Calculated properties

Crystal & Symmetry & Case & Functional & Remark & Result \\
\hline
CuAu-ordered InGaP$_{2}$ & - & - & DFT-LDA & - & compression modulus 81 GPa \\
orthorhombic LiAgH$_{2}$ & Pmn2$_{1}$, No. 31 & - & GGA-PBE & - & heat of formation -0.13 eV/atom \\
RuCoNiGe6 & P3m1 & - & GGA-PBE & - & D$_{calc}$ 7.482 g/cm^3; average distance from each atom to its closest neighbor 2.469 Å; a-axis lattice constant 4.070 Å; c-axis length 10.13 Å; average Ge-site bond length (first coordination sphere) 2.704 Å \\
Cd4Hg3SeTe6 & R3m & - & GGA-PBE & - & D$_{calc}$ 6.294 g/cm^3; average distance from each atom to its closest neighbor 2.836 Å; a-axis lattice constant 4.662 Å; c-axis length 79.72 Å; mean bond length between the Hg site and its 4 nearest neighbours 2.872 Å \\
trigonal Mo$_{4}$SeTe$_{7}$ & P3m1, No. 156 & - & rev-vdW-DF2 & - & D$_{calc}$ 7.597 g/cm^3; average distance from each atom to its closest neighbor 2.702 Å; a-axis lattice constant 3.505 Å; c-axis length 27.86 Å; mean bond length between the Mo site and its 6 nearest neighbours 2.708 Å \\
tetragonal GeSi$_{9}$ & I$\bar{4}$, No. 82 & - & GLLB-SC & doubtful & effective mass of electrons 0.27 mₑ \\
MgHg3ZnTe5 & Imm2 & -0.75% biaxial strain in the (100) plane & GGA-PBEsol & doubtful: the gap is so narrow that the bands may be crossed or inverted & calculated VBM–CBM gap 0.08 eV \\
cubic Li$_{2}$CuP & Fm$\bar{3}$m, No. 225 & - & GGA-PBEsol & - & density of states N(E) averaged over approximately E$_{F}$ ± 0.2 eV 0.288 states/eV per atom; average electron speed at the Fermi level 5.258 10⁵ m/s \\
rhombohedral PbZnSe$_{2}$ & R$\bar{3}$m, No. 166 & 1 GPa & DFT-LDA & - & density of states N(E) averaged over approximately E$_{F}$ ± 0.2 eV 0.060 states/eV per atom \\
orthorhombic lead scandium tantalum oxide (Pb$_{2}$ScTaO$_{6}$) & Pmm2, No. 25 & keeping the Ba$_{2}$ScTaO$_{6}$ lattice & HSE & - & calculated smallest direct gap 3.825 eV \\
cubic LaGa$_{6}$ & Pm$\bar{3}$m, No. 221 & - & r²SCAN & - & mean atomic volume 28.2 A^3/atom \\
rhombohedral ScGa$_{2}$AlO$_{6}$ & R3, No. 146 & uniaxial strain ∥ [0001]: -1.2% & GGA-PBEsol & - & avg. transverse strain ε$_{T}$ 0.268 % \\
La3YO6 & P3m1 & - & GGA-PBE & doubtful & directionally averaged hole effective mass (harmonic mean) 2.371 mₑ \\
trigonal K$_{3}$CuCr$_{2}$O$_{8}$ & P$\bar{3}$m1, No. 164 & keeping the K$_{3}$NaCr$_{2}$O$_{8}$ lattice & HSE & - & calculated VBM–CBM gap 2.36 eV \\
layered perovskite Sr$_{2}$MoO$_{4}$ & - & - & GGA-PBE & - & density of states N(E) averaged over approximately E$_{F}$ ± 0.2 eV 0.378 states/eV per atom \\
trigonal NaVS$_{2}$ & P$\bar{3}$m1, No. 164 & - & r²SCAN & - & heat of formation -1.33 eV/atom \\